DFT results

Compound & Symmetry & Theory & Energy of mixing from Li2HgSiSe4 and Na2HgSiSe4 in the I-42m structure [meV/atom] \\
\hline
tetragonal NaLiHgSiSe$_{4}$ & I-4 & PBEsol+D3(BJ) & 11.69 \\